{"compound": "MgTi2N", "space_group": "P-3m1", "method": "r2SCAN", "calculated band gap Eg [eV]": 0.00}
{"compound": "Sc3Hf4Co6", "space_group": "P4/m", "system": "neutral Sc vacancy", "method": "r2SCAN", "change in net magnetic moment per vacancy [μ_B]": 0.24}
{"compound": "GaSe (gallium selenide)", "space_group": "P-6m2", "system": "(0001)-oriented surface", "method": "band alignment (HSE06, as a correction to r2SCAN+rVV10)", "lowest carrier injection barrier from GaAs calculated with the HSE06 hybrid functional [eV]": -0.02, "HSE06 hole injection barrier from GaAs at the lowest-energy surface [eV]": 0.22, "ΔEc relative to GaAs (HSE06, most stable surface) [eV]": -0.02}
{"compound": "Lu1 O4 Tm1", "space_group": "P21/m", "method": "r2SCAN+rVV10", "formation enthalpy [eV/atom]": -3.32}
{"compound": "F4 Rb1 Sc1", "space_group": "Cmc21", "method": "HSE06", "calculated smallest valence-to-conduction band separation at the same k-point [eV]": 8.70}
{"compound": "(120)-oriented Er1 Ni1 Sc1 surface", "space_group": "Pmc21", "system": "ISPIN = 1", "method": "r2SCAN", "surface energy [J m⁻²]": 1.33}
{"compound": "Mg2Ti3Pd17Au6", "space_group": "P4/mmm", "method": "r2SCAN", "atomic volume [A^3/atom]": 15.5}
{"compound": "(001)-oriented Co3 Ni3 Pt8 surface", "space_group": "C2/m", "method": "r2SCAN", "r²SCAN adsorption energy E_ads of molecularly adsorbed H2O [eV]": -0.27}
{"compound": "Ba1 Cu2 Ge1 S2 Se2", "space_group": "C2", "method": "DD-r2SCANH with spin-orbit coupling", "calculated band gap Eg [eV]": 1.69}
{"compound": "La2Ti3O9", "space_group": "C2/m", "method": "r2SCAN (on a learned potential's structures, which DFT didn't relax again where its forces were small, with any size correction from that potential's own relaxations)", "remark": "here with no correction for the supercell's size", "lowest energy barrier for long-range migration of interstitial Cu [eV]": 0.43}
{"compound": "Ga8SbAs7", "space_group": "F-43m", "method": "HSE06 with spin-orbit coupling where it matters, averaged at 300 K, over all directions", "avg. mh* at the HSE06 level [m_e]": 0.36}
{"compound": "Cu2 Ga1 O4 Sc1", "space_group": "P-3m1", "method": "HSE06", "magnetic moment [Bohr magnetons per atom]": 0.00}